Computed values

fluorinated Ia-3 Y2O3(111) carrying 9.3 F per square nanometre, etch step *YF3 + *O + HF(g) + H2O(g) → *YF3-F + *O-H + H2O(g) (HF splitting its H-F bond over YF3 and O, with H2O as the proton's relay), 1.94 nm² supercell by rev-vdW-DF2//r²SCAN+rVV10 (remark: not checked against measurements; the surface has many forms, and lower ones may exist) → barrier height ΔE‡ above the adsorbed pre-reaction complex 0.96 eV, saddle-point energy relative to the separated-reactant asymptote -0.45 eV, activation energy of the reverse reaction starting from the adsorbed products 0.41 eV
adsorbed HCHO on chd-precovered (1.9 nm⁻²) Ru(0001), 1.59 nm² cell, chd: 1,3-cyclohexadiene by rev-vdW-DF2 → minimum adsorbate–surface C–Ru distance 2.14 angstrom, minimum adsorbate–surface O–Ru distance 2.15 angstrom, length of the longest C-H bond within the adsorbed species 1.11 angstrom, d(C–O) in the adsorbate 1.42 angstrom